Within HSE06, kesterite CuAgZnSnS4 is found to have an excess enthalpy over a mechanical mixture of I-42m Cu2ZnSnS4 and I-42m Ag2ZnSnS4 of 6.650 meV/atom.